## VSn2Se6 (R-3)
mBEEF results
remark: not the ground state; doubtful: it includes the strain energy of another functional's geometry
energy of formation: -0.3 eV/atom

## TaV2W3 (Amm2), on the lattice of TaNb2W3
hybrid DFT (HSE06) results
density of states within about 0.2 eV of the Fermi level: 0.815 states/eV per atom

## ordered AlAs0.25Sb0.75 (Amm2)
hybrid DFT (HSE06) results
computed smallest direct gap: 1.167 eV

## GeC (P-6m2), -3% biaxial strain parallel to (0001)
TM results
energy relative to the unstrained cell: 34.99 meV/atom
mean in-plane stress, positive in tension: -15.94 GPa

## VRuIr2O8 (Immm)
hybrid DFT (HSE06) results
volume: 10 Å³/atom

## GeO (Fm-3m)
DFT (LDA) results
volume: 13 Å³/atom

## ScZn2SbS5O (P1)
AM05 results
remark: doubtful
hole mass (harmonic mean over directions): 1.083 m_e

## CdHg4SSe4 (I-4m2)
HISS results
computed smallest direct gap: 0.584 eV